Simulation summary

1. ordered Ga$_{0.5}$Al$_{0.5}$N (space group C222, orthorhombic), Ge$_{Al}$ defect, -0.5% equibiaxial strain in (110) ∥ cubic {100}, replacing 1 in every 8: PBE ΔE$_{sub}$ 4.2 eV